{"formula": "Y2OTe2 (11-20) surface", "sg": "P-6m2, no. 187", "case": "thickness t = 6.0 Å", "xc": "DFT (PBE)", "calculated min. direct gap [eV]": 0.722}